| Formula | Case | Theory | Remark | Result |
|---|---|---|---|---|
| aqueous-phase hydrolysis of the Si-O linkage by H3O⁺ in the Si(OH)2F-OSi(OH)3 cluster representing SiO2 | 4 extra explicit H2O, [etchant] = 1 M, associative pathway | LC-ωPBE-D3(BJ)/SMD//B3LYP-D4 | this method missed its lab check; a structure keeps a stray imaginary mode; probably too high, as the hydronium must stay beside the bond | Gibbs energy of the first intermediate relative to the separated reactants (adduct, 25 °C) 43.6 kJ/mol |
| Si–H bond cleavage in the silicon cluster model SiH(SiH3)F-H by OH⁻ in aqueous solution | 3 extra explicit H2O, [etchant] = 1 M, associative pathway | r2SCAN-D4/SMD//B3LYP-D4 | this method missed its lab check | Gibbs energy of the first intermediate relative to the separated reactants (adduct, 25 °C) -17.0 kJ/mol; Gibbs energy of the second intermediate relative to the separated reactants (with the bond broken and a new group on the center, 25 °C) 5.3 kJ/mol; Gibbs energy of the product complex relative to the separated reactants (25 °C) -100.0 kJ/mol |